DFT results

Compound; System; Method; Remark; Most stable charge state for EF at the bixbyite In2O3 VBM [e]; net charge of the most stable defect state when EF coincides with EC of bixbyite In2O3 [e]
O vacancy–N complex near the amorphous Al2O3/bixbyite In2O3(001) interface; in the amorphous Al2O3, 5.2 Å away from interface 1; TASK; "one site in one model; shallow levels aren't counted; the passivant doesn't stay bonded at the defect; includes a wider rearrangement of the stack"; 4; -1